With r2SCAN+rVV10, we obtain for AcSbS3 in P21/c a mass density of 5.80 g/cm³, an E_hull (compound itself excluded from the hull) of -49 meV atom⁻¹ and a cohesive energy of 4.66 eV per atom.
Calculations on CoV3W2Te12 in P3m1 with r2SCAN yield a mass density of 7.31 g/cm³, an E_hull (compound itself excluded from the hull) of 90 meV atom⁻¹, a cohesive energy of 3.69 eV per atom and a total density of states (TDOS) at E_F of 0.19 per eV per atom.
Calculations on Ag₂CuO₄Se in P2₁/m, no. 11 with r2SCAN+rVV10 yield a mass density of 6.40 g/cm³, an E_hull (compound itself excluded from the hull) of 82 meV atom⁻¹ and a cohesive energy of 3.63 eV per atom.
Calculations on Hf3O5 in C2 with r2SCAN yield a mass density of 10.35 g/cm³, an E_hull (compound itself excluded from the hull) of 49 meV atom⁻¹, a cohesive energy of 7.68 eV per atom and a total density of states (TDOS) at E_F of 0.04 per eV per atom.